First-principles data

compound & symmetry & case & theory & remark & result \\
\hline
Sc3BC3 & P4/mmm & - & HSE06 hybrid DFT & doubtful: it includes the strain energy of another functional's geometry & formation energy -0.66 eV per atom \\
IrLaSr & P21/m & - & r2SCAN meta-GGA & - & lattice constant a 5.565 Å; lattice constant b 4.666 Å; lattice constant c 7.660 Å \\
Al4InP3Sb2 & R3m & - & sX-LDA & - & theoretical band gap 0.79 eV \\
Al5RhTi & P4/mmm & neutral Al monovacancy (12-fold site), 28-atom cell & DFT-LDA & - & density of states within about 0.4 eV of the Fermi level 0.395 states/eV per atom \\
InAg2BS4 & I-4 & (100) surface plane, 8.3 Å film & HSE06 hybrid DFT & - & theoretical band gap 2.19 eV \\
BiCaO2Cl & P21/m & - & HSE06 hybrid DFT & - & shortest distance between two atoms 2.068 Å \\
TiCo2Si & Fm-3m & (110) surface, 6.0 Å film & vdW-DF2 & - & net magnetic moment 0.00 μB per atom \\
TlO4Br & Pnma & (001) surface plane, 11.4 Å film & r2SCAN meta-GGA & - & electron affinity 4.15 eV \\
MnRbCs2O4 & Imm2 & - & GAM & doubtful: it includes the strain energy of another functional's geometry & formation energy -1.37 eV per atom \\
PtTi & - & thin (110)-oriented layer, about 8 Å thick & HISS & - & work function 4.39 eV \\
Pd2CoGe8 & P-1 & - & HSE06 hybrid DFT & - & density of states within about 0.4 eV of the Fermi level 0.302 states/eV per atom \\
β-zinc tetraborate & - & - & HSE06 hybrid DFT & - & theoretical widest gap near the Fermi level 7.719 eV; theoretical gap between filled and empty levels 7.719 eV \\
Ga3CoTi2 & P63/mmc & (10-10) surface plane, 4.3 Å film & PBEsol+DMFT & - & largest lasting moment of a d shell in the paramagnet 0.548 μB; largest instantaneous moment of a d shell 1.709 μB; mass enhancement of the quasiparticles 1.617 \\
Al4In2N3P3 & P1 & neutral Al monovacancy (site 1 of 4), 24-atom cell, from the pure elements & HSE06 hybrid DFT & doubtful: it includes the strain energy of another functional's geometry & formation energy 1.39 eV \\
Zr5TiN6 & P-3m1 & neutral N interstitial, 36-atom cell, from the pure elements & DFT (PBEsol) & - & formation energy 2.92 eV \\
Sn3Ge2 & I-4m2 & neutral Ge-on-Sn antisite (site 2 of 3), 30-atom cell & r2SCAN meta-GGA & - & density of states within about 0.4 eV of the Fermi level 0.066 states/eV per atom \\
ScGaAl8N10 & C2/m & - & r2SCAN+rVV10 & doubtful & mean electron effective mass 0.73 electron masses \\
Fe2Al & I41/amd & (110) surface, 7.6 Å film & r2SCAN+rVV10 & - & work function 4.07 eV \\
In2F3 & C2/m & - & PET-MAD-S 1.6 (machine-learned potential) & - & volume 18.0 Å³ per atom \\
Cd2SnPbAs2Sb2 & C2 & - & TM & doubtful: it includes the strain energy of another functional's geometry & formation energy 0.09 eV per atom \\
Al6CuNiPt2 & Cm & Pt-site Au (next to 8 Al, 2 Cu and 1 Pt), 1 in 6 & HSE06 hybrid DFT & - & density of states within about 0.4 eV of the Fermi level 0.164 states/eV per atom \\
Pt2MnZr & I-4m2 & (100) surface plane, 5.9 Å film & vdW-DF-C09 & - & net magnetic moment 0.91 μB per atom \\
Cd3SSeTe & P63mc & (10-10) surface, 11.3 Å film & mBEEF & doubtful: it includes the strain energy of another functional's geometry & surface energy 0.21 J/m² \\
MoW2S4Te2 & Cm & - & PET-OMat-S+D3(BJ) (machine-learned potential) & - & formation energy -0.68 eV per atom \\